Simulation summary

Mn2HfV2O6 (Pnma) by r2SCAN+U → magnetic moment 0.00 μB/atom